Calculated properties

formula & space group & functional & valence-band separation E$_{v1}$ − E$_{v2}$ [eV] \\
\hline
RbBF$_4$ (rubidium tetrafluoroborate) & Cmcm & DFT (r2SCAN) & 0.00 \\
NH4Zn(NH3)PO4 & P21/c & r²SCAN+rVV10 & 0.00 \\
tetragonal strontium magnesium molybdate & - & DFT (r2SCAN) & 0.00 \\
YSb$_3$Se$_6$ & P2$_1$/m & r²SCAN+rVV10 & 0.23 \\
TaFeOsGa & F-43m & DFT (r2SCAN) & 0.00 \\
Cs3RbCd2H8 & P-3m1 & DFT (r2SCAN) & 0.24 \\
Ga7Se10 & R32 & r²SCAN+rVV10 & 0.04 \\
LaAgW2O8 & P-1 & DFT (r2SCAN) & 1.23 \\
mercury gallium protactinium oxide (HgGaPaO$_5$) & C2/c & DFT (r2SCAN) & 0.13 \\
Cl$_{11}$IrLa$_{6}$ & C2/m & r²SCAN+rVV10 & 0.15 \\
Nowotny–Juza lithium zinc phosphide & - & DFT (r2SCAN) & 0.00 \\
C$_{20}$H$_{26}$N$_4$O$_6$ & P$\bar{1}$ & r²SCAN+rVV10 & 0.00 \\